DFT results

Si32P4O74 model of phosphosilicate glass with one phosphorus atom per eight silicon atoms, reaction P=O + H2O → P(OH)-OH of one molecule with one P=O bond, at one 1.46 Å bond picked as typical, with the attacked P bonded to 4 O, and the double bond's O to 1 P | r2SCAN+rVV10 (remark: this method missed its lab check on reaction energies; the glass is a bond-switching model) | reaction energy (from the free gas and the empty glass, negative if favourable) 0.30 eV
elementary step CF3C(O)CC(CF)O* + * → CF2C(O)CC(CF)O* + F* on Cu(111) | r2SCAN+rVV10//rev-vdW-DF2 (remark: not checked against measurements) | reaction energy (each species adsorbed separately) 0.44 eV
amorphous Al2O3 surface with an OH density of 7.2 nm⁻², reaction O-[C4H12NSi]* + HfCl4 → O-HfCl3* + [C4H12NSi]Cl at a full inhibitor layer of bis(dimethylamino)dimethylsilane (bound by SiMe2(NMe2)2 + H* → SiC4H12N* + C2H7N; 1.8 per nm²), A = 1.11 nm² per cell | HSE06-D3(BJ)//r2SCAN+rVV10 (remark: not checked against measurements; one patch of a glass that a learned potential made; the separated products may be too high; the slab has a lower form) | reaction energy (from the separated reactants to the separated products) -0.73 eV
dissociation step *CCCCC → *CCCC + *C on the Si-terminated (111) facet of NiSi2 | rev-vdW-DF2 (remark: not checked against measurements; the surface itself rearranges) | reaction energy (each species adsorbed separately) 1.12 eV
Al(C2H5)2Br* dissociation to Al(C2H5)Br* + C2H5* on Al3Ta(110)-Al | rev-vdW-DF2 (remark: this method puts whole depositions too far uphill) | reaction energy (each species adsorbed separately) 0.23 eV
the reaction Mo(PhMe)2* + O* → Mo(cyclo[C(CH2)CHCHCHCHCH])(PhMe)* + OH* on Mo(110) | optB88-vdW//rev-vdW-DF2 (remark: this method puts whole depositions too far uphill) | reaction energy (each species adsorbed separately) -2.11 eV
SiClF* → SiF* + Cl* on C49 TiSi2(021) (Si-terminated, a < c < b setting) | RPBE//rev-vdW-DF2 (remark: not checked against measurements) | reaction energy (each species adsorbed separately) -0.39 eV
the reaction cyclo[CH(O)CH2CH2CHCHCH]* → cyclo[CCHCH(O)CH2CH2CH]* + H* on W(110) | optB88-vdW//rev-vdW-DF2 (remark: not checked against measurements) | reaction energy (each species adsorbed separately) -0.54 eV
the reaction CH3NC(CH3)NCH2* → CH3NC(CH3)NCH* + H* on Ru(0001) | r2SCAN+rVV10//rev-vdW-DF2 (remark: not checked against measurements) | reaction energy (each species adsorbed separately) -0.23 eV
reaction SiH2I(a) → SiH2(a) + I(a) on RhSi(011) in the MnP structure with Si termination (axes b < a < c) | rev-vdW-DF2 (remark: not checked against measurements) | reaction energy (each species adsorbed separately) -0.07 eV
reaction iPr-amd* → CH3CH(CH3)NC(CH3)NC(CH3)CH3* + H* on Al/Ni-terminated NiAl(110), iPr-amd: N,N'-diisopropylacetamidinate | rev-vdW-DF2 (remark: not checked against measurements) | reaction energy (each species adsorbed separately) 0.50 eV
clean strained-Si (001) surface (2×1, −3.0% in-plane strain), reaction Si2H6(g) → SiH3* + SiH3* (dissociative adsorption; the two halves go to facing atoms of two dimer rows) at whichever two nearby dimer atoms give the lowest path (bare Si and bare Si), A = 2.22 nm² per surface cell | RPBE//r2SCAN+rVV10 (remark: not checked against measurements; a state with two lone dangling bonds may have a lower, spin-polarized form) | reaction energy (from the separated reactants to the product) -1.00 eV